Simulation summary

- Cu$_2$CdSnO$_4$ [P$\bar{3}$m1], uniaxial strain ∥ [1$\bar{1}$00]: -3%: PBEsol spin polarisation near the Fermi level -33.76 %, largest spin moment on one atom 0.174 μB, energy relative to the unstrained cell 3.827 meV/atom, uniaxial stress, positive in tension -2.614 GPa